Simulation summary

Si(100)-(2×1), with one Br on each dimer atom, recoil ejection of SiBr from the surface, kick along the outward normal to the group SiBr as a whole, which has 3 Si-Si bonds to the surface and whose Si lies 2.10 Å below the highest atom, 1.18 nm² cell at 0 K, one trajectory after a recoil of 17.36 eV by r2SCAN molecular dynamics -> maximum substrate atom displacement at the moment of SiBr escape 0.50 Å
initially bare Cu(111), then modified (added O: 6.1 per nm²), recoil ejection of CuO from the surface, kick along the outward normal to the group CuO as a whole with ligands that it shared with its neighbours, which has 9 Cu-Cu and 2 O-Cu bonds to the surface and whose Cu lies 1.13 Å below the highest atom, 0.66 nm² cell at 0 K, one trajectory after a recoil of 7.654 eV by r2SCAN molecular dynamics -> maximum substrate atom displacement at the moment of CuO escape 0.43 Å